DFT results

Task: estimate the DFT-r2SCAN result for LaMgSnH (space group P4/nmm).
Answer: ρ 5.49 g cm⁻³, cohesive energy 3.54 eV per atom and N(EF) 0.041 per eV per atom

Q: What does DFT-r2SCAN give for Ti3CO (space group R3m)?
A: The ρ is 4.96 g cm⁻³, the energy relative to competing phases is 49 meV per atom, the cohesive energy is 6.49 eV per atom and the N(EF) is 0.40 per eV per atom.